DFT results

baddeleyite-type hafnium dioxide, F–H defect pair (Fᵢ–Hᵢ), net spin 0 μB at charge 0 and 1 μB at charge -1 by DD-r2SCAN (remark: one charge is never the lowest (negative U); the host also self-traps holes; such values missed their lab check) → emission FWHM at 0 K for hole capture in charge state -1 0.54 eV